Formula & Symmetry & Method & Result \\
\hline
HoNi4B & P6/mmm & r2SCAN & plasma energy (a) 2.9 eV; plasma energy (c) 4.9 eV \\
MgPdAu2 & P4/mmm & PBEsol+SOC & plasma energy (a) 5.1 eV; plasma energy (c) 3.8 eV \\
ScMn2Al5 & I4/mmm & PBEsol & plasma energy (carriers by spin, each) 2.1 eV; states at Fermi level (carriers by spin, each) 0.16 per eV per atom; electron phonon coupling lambda (carriers by spin, each) 0.17; transport electron phonon coupling (carriers by spin, each) 0.18 \\
HfCuSiAs & P4/nmm & PBEsol+SOC & plasma energy (a) 3.9 eV; plasma energy (c) 1.9 eV \\
CaNi2P2 & I4/mmm & r2SCAN & plasma energy 4.7 eV; root mean square Fermi speed 0.54 ×10⁶ m/s; coupling weighted logarithmic mean phonon energy 22 meV; coupling weighted root mean square phonon energy 27 meV; lambda times mean square phonon energy 200 meV²; phonon energy below which half of lambda lies 19 meV \\
LaCuSi & P63/mmc & r2SCAN & plasma energy 2.4 eV; root mean square Fermi speed 0.40 ×10⁶ m/s; states of both spins at Fermi level 0.28 per eV per atom; electron phonon coupling lambda 0.23; transport electron phonon coupling 0.24; phonon energy below which half of the transport coupling lies 16 meV \\
ZrPd2Pt5 & I4/mmm & r2SCAN & plasma energy (a) 4.4 eV; plasma energy (c) 3.0 eV \\
Bi2AsTe & R-3m & PBEsol+SOC & plasma energy 6.3 eV; root mean square Fermi speed 0.95 ×10⁶ m/s; coupling weighted logarithmic mean phonon energy 7.7 meV; coupling weighted root mean square phonon energy 9.4 meV; lambda times mean square phonon energy 78 meV²; phonon energy below which half of lambda lies 8.8 meV \\
Sc2Ir5P2 & P4/mmm & r2SCAN & plasma energy 3.4 eV; root mean square Fermi speed 0.46 ×10⁶ m/s; states of both spins at Fermi level 0.31 per eV per atom; electron phonon coupling lambda 0.24; transport electron phonon coupling 0.24; phonon energy below which half of the transport coupling lies 16 meV \\
HoAu3Al7 & R-3c & r2SCAN & plasma energy (a) 4.1 eV; plasma energy (c) 2.4 eV \\
Pd5AlSi & P4/mmm & r2SCAN & plasma energy 5.2 eV; root mean square Fermi speed 0.78 ×10⁶ m/s; coupling weighted logarithmic mean phonon energy 11 meV; coupling weighted root mean square phonon energy 18 meV; lambda times mean square phonon energy 87 meV²; phonon energy below which half of lambda lies 10 meV \\
TiCoGa5 & P4/mmm & r2SCAN & plasma energy 4.8 eV; root mean square Fermi speed 0.60 ×10⁶ m/s; coupling weighted logarithmic mean phonon energy 17 meV; coupling weighted root mean square phonon energy 20 meV; lambda times mean square phonon energy 160 meV²; phonon energy below which half of lambda lies 18 meV \\
C15 ZrW2 & - & PBEsol+SOC & plasma energy 4.6 eV; root mean square Fermi speed 0.56 ×10⁶ m/s; coupling weighted logarithmic mean phonon energy 18 meV; coupling weighted root mean square phonon energy 19 meV; lambda times mean square phonon energy 80 meV²; phonon energy below which half of lambda lies 18 meV \\
ScZrAl4 & F-43m & r2SCAN & plasma energy 2.8 eV; root mean square Fermi speed 0.41 ×10⁶ m/s; coupling weighted logarithmic mean phonon energy 26 meV; coupling weighted root mean square phonon energy 28 meV; lambda times mean square phonon energy 89 meV²; phonon energy below which half of lambda lies 25 meV \\
BaAl2Si2 & Cmcm & r2SCAN & plasma energy 2.2 eV; root mean square Fermi speed 0.53 ×10⁶ m/s; coupling weighted logarithmic mean phonon energy 12 meV; coupling weighted root mean square phonon energy 19 meV; lambda times mean square phonon energy 160 meV²; phonon energy below which half of lambda lies 11 meV \\
Ti2ZnN & P63/mmc & r2SCAN & plasma energy 3.7 eV; root mean square Fermi speed 0.38 ×10⁶ m/s; coupling weighted logarithmic mean phonon energy 18 meV; coupling weighted root mean square phonon energy 30 meV; lambda times mean square phonon energy 420 meV²; phonon energy below which half of lambda lies 16 meV \\